Formula  Symmetry  Functional  Debye temperature Θ_D from the average sound velocity [K]  lab value
3C-CSi  -  rSCAN  1199  Debye temperature 1200 K (3C, 300 K)
C₅GePb₂Si₄  Cm  PET-OMAD-S (machine-learned potential)  301.9  -
AlAs₃Ga₂MgMn₆  P-6m2  PET-OMat-S (machine-learned potential)  442.5  -
GaLu₃O₆  R-3  GGA-PBEsol  394.6  -